Rh1 Sc1 Zn1 [Cmcm, orthorhombic] | r2SCAN meta-GGA (remark: metallic, and in good metals electrons carry most of the heat) | bulk over shear modulus 2.77 | longitudinal sound speed 5.12 km/s | transverse sound speed 2.53 km/s | mean sound speed 2.84 km/s | Debye temperature 332 K | minimum lattice thermal conductivity 0.87 W/(m K)
C14H18N12NiO8 [P-1, triclinic] | r2SCAN+rVV10 | bulk over shear modulus 2.27 | longitudinal sound speed 3.75 km/s | transverse sound speed 1.98 km/s | mean sound speed 2.21 km/s | Debye temperature 311 K | minimum lattice thermal conductivity 0.96 W/(m K)
Ti2Cr2AlC3 MAX phase | r2SCAN meta-GGA (remark: metallic, and in good metals electrons carry most of the heat) | bulk over shear modulus 1.29 | longitudinal sound speed 8.67 km/s | transverse sound speed 5.35 km/s | mean sound speed 5.90 km/s | Debye temperature 790 K | minimum lattice thermal conductivity 2.2 W/(m K)
Au1 Sc1 Y1 [P-62m, hexagonal] | r2SCAN meta-GGA (remark: metallic, and in good metals electrons carry most of the heat) | bulk over shear modulus 3.46 | longitudinal sound speed 3.84 km/s | transverse sound speed 1.75 km/s | mean sound speed 1.98 km/s | Debye temperature 204 K | minimum lattice thermal conductivity 0.49 W/(m K)